Computed values

| Crystal | Case | Functional | Remark | Change in apparent activation energy relative to the clean surface, both measured from the gas phase [eV] |
|---|---|---|---|---|
| reaction SiH2I2* → SiH2I* + I* on Si-terminated tetragonal MoSi2(112) precovered with 3.6 (Cp) per nm² | simulation cell of 1.65 nm² in the surface plane | rev-vdW-DF2 | this method missed its lab check on clean surfaces' barriers; the layer rearranges into a higher form than its reference, and a lower one may exist; the search may have missed a lower arrangement of the layer; the clean surface's cell may differ in width | 1.12 |
| SiH3CH3* → SiH2CH3* + H*, Co/Si-terminated CoSi(100), 0.6 iPr-dad nm⁻² precoverage | 1.56 nm² cell, iPr-dad: 1,4-diisopropyl-1,4-diazabutadiene | RPBE//rev-vdW-DF2 | the clean surface's value is doubtful; the clean surface's cell may differ in width | 0.15 |